With DFT-PBE, we obtain for tetragonal Zn₃SiO₅ (space group P4/nmm, tetragonal) (under biaxial strain of +1% in the (001) plane) a relative change in the (001) interplanar spacing of -1.034 %.
Calculations on Ge5SiN8 (space group I-4) (+0.5% biaxial strain in the (001) plane) with DFT-PBEsol yield a relative change in the (001) interplanar spacing of -0.594 %.
With DFT-PBE, we obtain for tetragonal Sr₃ZrTi₂O₉ (space group P4/mmm, tetragonal) (under biaxial strain of +1.6% in the (001) plane) a relative change in the (001) interplanar spacing of -0.823 %.
Calculations on Ba-122 (BaFe₂As₂) (under biaxial strain of +2.4% in the (001) plane) with DFT-PBEsol yield a relative change in the (001) interplanar spacing of -3.182 %.
With DFT-PBEsol, we obtain for rutile SnO₂ (space group P4₂/mnm, tetragonal) (under biaxial strain of +3.6% in the (001) plane) a relative change in the (001) interplanar spacing of -2.189 %.
With rev-vdW-DF2, we obtain for tetragonal FeZnTe₂ (space group P4̄m2, tetragonal) (under biaxial strain of +3.6% in the (001) plane) a relative change in the (001) interplanar spacing of -3.259 %.
With DFT-PBEsol, we obtain for Fe5Pt2Ni3 (space group P4/mmm) (+0.5% biaxial strain in the (001) plane) a relative change in the (001) interplanar spacing of -0.540 %.
With DFT-PBEsol, we obtain for tetragonal GdTiGe (space group I4/mmm, tetragonal) (under biaxial strain of -2% in the (001) plane) a relative change in the (001) interplanar spacing of 1.365 %.